DFT results

At the B3LYP level, LiCu7P8N16 (I-4) shows a formation energy of -0.23 eV atom⁻¹.
According to r²SCAN+rVV10, monoclinic Ag₂CdS₂Se₂Si (C2) has a modulus of rigidity of 15 GPa and a Young's modulus of 40 GPa.